Computed values

Ga2N (I41/amd) | HSE06 hybrid DFT | lowest zone-center optical phonon frequency (negative if imaginary): -256.1 cm^-1